Simulation summary

Si-O bond breaking by H2O, with assistance from HF, in the water-solvated Si(OH)2F-OSi(OH)3 cluster model of SiO2, associative pathway, 3 additional explicit waters, etchant concentration 1 mol/L; PBE0-D3(BJ)/SMD//B3LYP-D4 (remark: this method missed its lab check); overall free-energy barrier ΔG‡ (25 °C, largest climb from the reactants or any earlier minimum) 58.5 kJ/mol; lg(k/s⁻¹) per bond from Eyring theory at 25 °C and c(etchant) = 1 mol/L 2.5
low-density a-InGaZnO4 model with ρ = 5.53 g·cm⁻³, Ga atom (bonded to 4 O; 2.45 Å from the defect) at two interstitial H from a split H2 (charge 0; as one H on metal and a hydroxyl; the metals nearest to either H are Zn at 1.7 Å, Zn at 1.7 Å, Zn at 2.3 Å, Ga at 2.4 Å and Ga at 2.6 Å); r2SCAN (remark: not checked against measurements; a learned potential made the glass; with the core hole its sign may differ); initial-state Ga 1s core-level binding energy shift relative to the Ga average in the defect-free film -0.34 eV; initial-state Ga 1s core-level shift (CLS) from the same atom's binding energy in the pristine structure 0.34 eV
a single In adatom on Pt(111); PBEsol (remark: the same calculation in r2SCAN+rVV10 missed its lab check on barriers); Ed (hopping, easiest direction) 0.103 eV
a-InGaZnO (In:Ga:Zn = 5:1:6), O atom (bonded to 2 In and 2 Zn; 3.36 Å from the defect) at an O vacancy with one H 2.6 Å away (charge -1; as H on metal; the missing O was bonded to 2 In and 2 Zn; the metals nearest to the vacant site are In at 1.6 Å, In at 1.9 Å, Zn at 2.6 Å, Zn at 2.7 Å and Zn at 2.9 Å); r2SCAN (remark: such values missed their lab check; a learned potential made the glass; it may ionize in a larger cell; metals trap two of the electrons, and in HSE06 such forms are almost never as stable as charge +1); ¹⁷O C_Q -2.41 MHz; electric-field-gradient (EFG) asymmetry η 0.82